{"compound": "C₁₃H₉BrN₂O₂S", "space_group": "P2₁/c, no. 14", "method": "rVV10", "remark": "doubtful", "harmonic mean of the directional hole effective masses [m₀]": 5.831}
{"compound": "O6 Pb3 Se1", "space_group": "R-3, no. 148", "system": "on the lattice of Ba3SeO6", "method": "WC", "remark": "doubtful: the gap is so narrow that the bands may be inverted", "harmonic mean of the directional hole effective masses [m₀]": 1.013}
{"compound": "O1-NiO₂", "system": "+1.6% uniaxial strain along [1-100]", "method": "DFT (LDA)", "remark": "doubtful: it relaxed to a cell whose proportions differ from the given one's by over 8%", "harmonic mean of the directional hole effective masses [m₀]": 3.148, "E(ε) − E(0) [meV/atom]": 2.400, "uniaxial stress σ (positive in tension) [GPa]": 5.398}
{"compound": "RuAgF₆ (ruthenium silver fluoride)", "space_group": "R-3, no. 148", "system": "+1.2% uniaxial strain along [0001]", "method": "DFT-HSE06", "remark": "doubtful", "harmonic mean of the directional hole effective masses [m₀]": 2.080}
{"compound": "C₆H₆N₂O₂", "space_group": "Pna2₁, no. 33", "method": "PBEsol+D3(BJ)", "harmonic mean of the directional hole effective masses [m₀]": 4.216}
{"compound": "CsHgTlCl₆ (cesium mercury thallium chloride)", "space_group": "P312, no. 149", "method": "r²SCAN+SOC", "remark": "doubtful", "harmonic mean of the directional hole effective masses [m₀]": 4.851}
{"compound": "BaLaAlO₄ (barium lanthanum aluminum oxide)", "space_group": "I4mm, no. 107", "method": "DFT-PBEsol", "harmonic mean of the directional hole effective masses [m₀]": 1.194}
{"compound": "ordered Ge₀.₅Si₀.₅O₂", "space_group": "Fdd2, no. 43", "system": "-1.5% uniaxial strain along [001]", "method": "vdW-DF-cx", "harmonic mean of the directional hole effective masses [m₀]": 4.707, "E(ε) − E(0) [meV/atom]": 0.569, "uniaxial stress σ (positive in tension) [GPa]": -0.767}
{"compound": "ordered Cd₀.₅Zn₀.₅S", "space_group": "P3m1, no. 156", "system": "-2% biaxial strain in the (0001) plane", "method": "DFT-PBEsol", "harmonic mean of the directional hole effective masses [m₀]": 0.426, "E(ε) − E(0) [meV/atom]": 6.875, "⟨σ∥⟩ (tension positive) [GPa]": -2.364}
{"compound": "C₁₆H₁₂O₂Se₉", "space_group": "P-1, no. 2", "method": "r²SCAN+D3(BJ)", "harmonic mean of the directional hole effective masses [m₀]": 1.939}
{"compound": "ZrMo₂O₈ (zirconium molybdenum oxide)", "space_group": "C2/m, no. 12", "system": "-0.8% uniaxial strain along [001]", "method": "DFT-r2SCAN", "harmonic mean of the directional hole effective masses [m₀]": 2.235}
{"compound": "SrHfSe₃ (strontium hafnium selenide)", "space_group": "I4/mcm, no. 140", "method": "MS0", "harmonic mean of the directional hole effective masses [m₀]": 0.254}
{"compound": "Ba₂HfSnS₆ (barium hafnium tin sulfide)", "space_group": "Pmn2₁, no. 31", "method": "DFT-PBEsol", "harmonic mean of the directional hole effective masses [m₀]": 0.759}
{"compound": "ordered CdSe₀.₂Te₀.₈", "space_group": "I-4m2, no. 119", "method": "DFT (LDA)", "harmonic mean of the directional hole effective masses [m₀]": 0.104}
{"compound": "Li₂BaNb₂O₇ (lithium barium niobium oxide)", "space_group": "I4/mmm, no. 139", "method": "TASK", "harmonic mean of the directional hole effective masses [m₀]": 1.611}
{"compound": "Ca2 In1 O6 Sb1", "space_group": "R3, no. 146", "method": "revTPSS", "harmonic mean of the directional hole effective masses [m₀]": 2.663}